Simulation summary

L12 PtNi$_3$ (Pm$\bar{3}$m), Be substituting for Ni (Be$_{\mathrm{Ni}}$), 1-in-24 replacement | r²SCAN | substitution energy: -0.66 eV
rock-salt TiC (Fm$\bar{3}$m), Cu substituting for Ti (Cu$_{\mathrm{Ti}}$), 1-in-16 replacement | PET-OMat-S (machine-learned potential) | substitution energy: 5.92 eV
CaAl2Si2 (P63/mmc), Pb substituting for Si, 1 in 12 | PBEsol | substitution energy: 0.82 eV
Ti$_2$TaAlC$_2$ (P$\bar{3}$m1), P substituting for C (P$_{\mathrm{C}}$) (next to 3 Ta and 3 Ti), 1-in-16 replacement | PET-MAD-S 1.6 (machine-learned potential) | substitution energy: 1.45 eV